Simulation summary

At the DFT-r2SCAN level, an O atom (bonded to 1 In and 2 Zn; 2.09 Å from the defect) at an O vacancy holding two H (charge 0; as two H on metals; the missing O was bonded to 1 In, 1 Ga and 2 Zn; nearest metals Ga at 1.9 Å, Zn at 2.1 Å, Zn at 3.1 Å, In at 3.3 Å and In at 3.4 Å) in amorphous InGaZnO4 (cooled at 270 K/ps) (remark: such values missed their lab check; a learned potential made the glass; includes a lasting rearrangement of the glass) shows a ¹⁷O quadrupole coupling C_Q (eQV_zz/h) of -4.75 MHz and a quadrupolar asymmetry of 0.48.